Simulation summary

At the ωB97M-V//ωB97X-D3(BJ) level, the reaction of Pt(CH2CHCH2)2 with HI to form Pt(CH2CHCH2)I and CH3CHCH2 in the gas phase (remark: this method missed its lab check on activation energies) shows a transition-state enthalpy at 298 K (relative to the separated reactants, singlet path, step 2 of 2) of 1.8 kJ/mol.
At the PW6B95-D3(BJ)//ωB97X-D3(BJ) level, the gas-phase reaction Hf(CH3)2Cp2 + SiCl(OSiH3)3 → Hf(CH3)2CpCl + Si(OSiH3)3(cyclo[CHCHCHCHCH]) (second reactant: a molecular model of a chloride; surface modeled: silica) (remark: not checked against measurements) shows a transition-state enthalpy at 298 K (relative to the separated reactants, singlet path, step 1 of 2) of 140.2 kJ/mol.
According to r2SCAN-D4//ωB97X-D3(BJ), the gas-phase ligand exchange Ir(acac)(cod) + Al(CH3)3 → Ir(CH3)(cod) + Al(acac)(CH3)2 (acac: acetylacetonate, cod: 1,5-cyclooctadiene) (remark: not checked against measurements; a lower saddle may exist) has a transition-state enthalpy at 298 K (relative to the separated reactants, singlet path, step 2 of 2) of -93.2 kJ/mol.
At the ωB97M-V//ωB97X-D3(BJ) level, the gas-phase reaction RuCp2 + Si(NH2)(OSiH3)3 → Ru(NH2)Cp + Si(OSiH3)3(cyclo[CHCHCHCHCH]) (second reactant: a molecular model of an amino group on oxide; surface modeled: silicon oxynitride) (remark: not checked against measurements; another of the model's groups binds in the highest saddle, which may lie too low) shows a transition-state enthalpy at 298 K (relative to the separated reactants, singlet path, step 1 of 2) of 218.8 kJ/mol.
At the ωB97M-V//ωB97X-D3(BJ) level, the gas-phase reaction Pt(CH3)2(COD) + SiH2Cl2 → PtH(CH3)(COD) + SiHCl2CH3 (cod: 1,5-cyclooctadiene) (remark: not checked against measurements; part of the path wasn't followed, so the barrier may be higher) shows a transition-state enthalpy at 298 K (relative to the separated reactants, singlet path, step 2 of 2) of 45.4 kJ/mol.
At the r2SCAN-D4//ωB97X-D3(BJ) level, the gas-phase ligand exchange Ru(acac)2(CO)2 + Al(CH3)2Cl → Ru(acac)Cl(CO)2 + Al(acac)(CH3)2 (acac: acetylacetonate) (remark: not checked against measurements) shows a transition-state enthalpy at 298 K (relative to the separated reactants, singlet path, step 2 of 2) of -75.4 kJ/mol.
At the PW6B95-D3(BJ)//ωB97X-D3(BJ) level, the gas-phase protolysis Pt(CH3)3Cp + HBr → Pt(CH3)2CpBr + CH4 (remark: the same calculation in ωB97M-V missed its lab check on activation energies) shows a transition-state enthalpy at 298 K (relative to the separated reactants, singlet path, step 1 of 2) of 93.5 kJ/mol.
At the ωB97M-V//ωB97X-D3(BJ) level, the reaction of IrF6 with PH3 to form Ir(PH2)F5 and HF in the gas phase (remark: this method missed its lab check on activation energies; strong spin-orbit coupling is left out) shows a transition-state enthalpy at 298 K (relative to the separated reactants, quartet path, step 1 of 2) of -49.5 kJ/mol.
At the r2SCAN-D4//ωB97X-D3(BJ) level, the gas-phase silylation Ir(EtCp)(CO)2 + SiH4 → Ir(SiH3)(CO)2 + EtCpH (EtCpH: 1-ethylcyclopentadiene) (remark: not checked against measurements) shows a transition-state enthalpy at 298 K (relative to the separated reactants, singlet path, step 1 of 2) of 106.5 kJ/mol.
At the PW6B95-D3(BJ)//ωB97X-D3(BJ) level, the gas-phase formation of Ru(CH3)3Cl and Al(CH3)2Cl from Ru(CH3)2Cl2 and Al(CH3)3 via ligand exchange (remark: not checked against measurements) shows a transition-state enthalpy at 298 K (relative to the separated reactants, triplet path, step 2 of 2) of -89.7 kJ/mol.
According to r2SCAN-D4//ωB97X-D3(BJ), the gas-phase formation of Pt(SiH3)(CH3)(CO)2 and SiH3CH3 from Pt(CH3)2(CO)2 and Si2H6 by silylation (remark: not checked against measurements; a far lower saddle may exist) has a transition-state enthalpy at 298 K (relative to the separated reactants, singlet path, step 1 of 2) of 82.9 kJ/mol.
At the PW6B95-D3(BJ)//ωB97X-D3(BJ) level, the oxygen-transfer redox reaction Pt(PF3)3(g) + N2O(g) → PtO(PF3)3(g) + N2(g) (remark: the same calculation in ωB97M-V missed its lab check on activation energies; strong spin-orbit coupling is left out; a far lower saddle may exist) shows a transition-state enthalpy at 298 K (relative to the separated reactants, triplet path, step 2 of 2) of 230.0 kJ/mol.